We ran HSE06 on a single oxygen vacancy flanked by 2 N that substitute for 2 O, near the interface of amorphous Al2O3 on amorphous In3GaZn2O8 (0.4 Å into the amorphous In3GaZn2O8 from interface 1) (remark: one site in one model; involves a charge at which two N have bonded as N2 or its anion) and found that its total spin moment in charge state +6 is 0.00 μB. When arsenic vacancy near the Al2O3/In0.5Ga0.5As(110) interface (9.1 Å into the In0.5Ga0.5As from interface 2, the lower (110) face of In0.5Ga0.5As against Al2O3, at a site bonded to 2 Ga + 2 In) is calculated with HSE06 (remark: one site in one model), the total spin moment in charge state -2 is 1 μB, the shortest distance between neighboring atoms across the vacancy, Ga-In, charge state -2 is 2.73 Å and the largest Hirshfeld-projected spin on any one atom, an In atom, charge state -2 is 0.20 μB. When N-decorated O vacancy near the interface of amorphous SiO2 on amorphous InGaZnO4 (interface model 2) (1.2 Å into the amorphous InGaZnO4 from interface 1) is calculated with HSE06 (remark: one site in one model), the total spin moment in charge state +5 is 0.00 μB, the shortest bond length of the N atom, to O, charge state +5 is 1.192 Å and the Q(N) from IAO analysis, charge state +5 is 0.24 e. We ran rev-vdW-DF2 on r2SCAN+rVV10 geometries on one N atom on a free-standing h-BN sheet, one layer thick, with a 21.8° tilt boundary of pentagonal and heptagonal rings containing B–B bonds (the relaxed defect's two sides differ, and one is called the upper, where it lands from above) and found that its net spin magnetisation is 1 μB. When an adatom of Zn on free-standing monolayer 2H-WSe2 is calculated with HSE06 (remark: such sites, shapes and spins missed their lab check), the net spin magnetic moment (q = +1) is 1 μB, the d_min(Zn–Se) in charge state +1 is 2.69 Å, the elevation of the zinc atom above the sheet's outer plane of atoms with charge +1 is 1.87 Å, the Bader charge of Zn for the defect in charge state +1 is 0.57 e, the net spin magnetic moment (q = 0) is 0.0 μB and the d_min(Zn–Se) in charge state 0 is 3.99 Å. We ran HSE06 on an N vacancy near the interface of SiO2 on GaN(1-100) (1.7 Å into the GaN from interface 1, at a site bonded to 4 Ga) (remark: one site in one model) and found that its total spin moment in charge state -1 is 0.00 μB and its minimum Ga–Ga distance across the vacancy (q = -1) is 2.63 Å. We ran rev-vdW-DF2 on r2SCAN+rVV10 geometries on one H atom on free-standing monolayer 1H-MoS2 with two S vacancies, one in each face and as close as they can be (where it lands) and found that its net spin magnetisation is 1 μB. We ran HSE06 on an Al vacancy near the interface of Si3N4 on the polar faces of Al0.25Ga0.75N (1.4 Å into the Al0.25Ga0.75N from interface 2, the N face, (000-1), of Al0.25Ga0.75N against Si3N4, at a site bonded to 4 N) (remark: one site in one model) and found that its total spin moment in charge state +3 is 0.00 μB and its minimum N–N distance across the vacancy (q = +3) is 1.27 Å. We ran HSE06 on an O vacancy with added H and OH near the interface of GeO2 on Ge(001) (0.4 Å into the amorphous GeO2 from interface 1) (remark: one site in one model) and found that its total spin moment in charge state +2 is 0.00 μB. We ran HSE06 on an O-vacancy–2H complex near the interface of a Si4O5N2 overlayer on Si(001) (4.7 Å into the amorphous Si4O5N2 from interface 1) (remark: one site in one model; the passivant doesn't stay bonded at the defect; the defect moves or rebonds away from this site; its rebonding leaves an atom further out short of a bond) and found that its total spin moment in charge state +3 is 1 μB and its largest Hirshfeld-projected spin on any one atom, an Si atom, charge state +3 is 0.67 μB. When a-SiOₓ, x = 1.75, with a single Ga interstitial (charge 0, mean over cells' lowest sites) is calculated with r2SCAN (remark: the glass is a bond-switching model), the M_tot is 1 μB. When an O vacancy with 2 La in place of 2 Hf beside it near the interface of amorphous HfO2 on amorphous SiO2 (5.5 Å into the amorphous HfO2 from interface 1) is calculated with HSE06 (remark: one site in one model), the total spin moment in charge state -2 is 0.00 μB.